| Formula | Space group | Theory | Volume [Å³/atom] |
|---|---|---|---|
| CaPb4S5 | I4/m | r2SCAN | 26.1 |
| Ta9Ir | C2/m | r2SCAN | 17.6 |